LDA gives the ordered Hf2Sn0.5Ge0.5(101) surface (P4/mcc, no. 124) (t_film = 6.3 Å) a theoretical bandgap energy of 0.00 eV.

HSE06 predicts that the (100) face of AcOBr (actinium oxybromide) (P4/nmm, no. 129) (t_film = 6.4 Å) has a theoretical bandgap energy of 4.31 eV.